vdW-DF-C09 gives a MgY3Pd2CuAl2(0 1 0) slab (Amm2) (18.5 Å thick) (remark: doubtful: it includes the strain energy of another functional's geometry) a γ_surf of 1.80 J/m².
DFT-LDA gives a HfRhPtIn(1 0 0) slab (I-4m2) (4.2 Å thick) (remark: doubtful: it includes the strain energy of another functional's geometry) a γ_surf of 1.98 J/m².
HSE12 predicts that an ordered PbSe0.5Te0.5(1 0 0) slab (P4/nmm) (8.9 Å thick) (remark: doubtful: it includes the strain energy of another functional's geometry) has a γ_surf of 0.21 J/m².
GGA-PBEsol gives an YPd2Sn(10-10) slab (P6_3/mmc) (11.8 Å thick) a γ_surf of 1.61 J/m².
SevenNet-0 (machine-learned potential) gives a Ti3MoGa2(0 1 0) slab (Cmmm) (12.9 Å thick) a γ_surf of 1.36 J/m².
r²SCAN+D3(BJ) gives the (110) surface of ScHfIrCu (F-43m) (6.8 Å film) a γ_surf of 1.95 J/m².
GGA-PBEsol gives an InAl2B2As5(0 1 0) slab (Cm) (5.6 Å thick) a γ_surf of 0.77 J/m².
r²SCAN predicts that a Ba2Sr2Ca3(0 1 0) slab (P-1) (17.0 Å thick) has a γ_surf of 0.45 J/m².
DFT-LDA predicts that a CaPdAgSi2(1 0 0) slab (I-4m2) (8.4 Å thick) (remark: doubtful: it includes the strain energy of another functional's geometry) has a γ_surf of 1.38 J/m².
GGA-PBEsol gives the (010) surface of CaAuInGa (Cmc21) (10.5 Å film) a γ_surf of 0.76 J/m².
EAM (force field) predicts that a Fe5Ni6Cu(0 1 0) slab (Cmmm) (5.3 Å thick) has a γ_surf of 1.75 J/m².
BEEF-vdW predicts that a MnCu4S5(1 0 0) slab (I-4) (8.1 Å thick) (remark: doubtful: it includes the strain energy of another functional's geometry) has a γ_surf of 0.64 J/m².